DFT results

Task: estimate the PBE result for an ultrathin sheet of ordered Bi2S0.5Se2.5 (remark: doubtful).
Answer: electron affinity χ 4.96 eV